DFT results

crystal & space group & case & functional & remark & result & expt. \\
\hline
ZrNiAs & Pnma & - & PBE & - & largest spin moment on one atom 0.000 μB & - \\
Ge$_{2}$WCrTe$_{6}$ & - & nanosheet, +1.2% biaxial strain in its plane & PBEsol & - & largest spin moment on one atom 2.815 μB; mean in-plane stress, positive in tension 0.290 N/m & - \\
tetragonal Cr$_{4}$Zr$_{4}$Si$_{7}$ & I4/mmm & - & PBE & - & largest spin moment on one atom 0.000 μB & - \\
α-MnS & Fm-3m & at 3 GPa & HSEsol & not the ground state & largest spin moment on one atom 4.496 μB & MnS (α, Fm-3m) at ambient pressure: ordered moment 5 μB (for Mn, low temperature, neutron diffraction) \\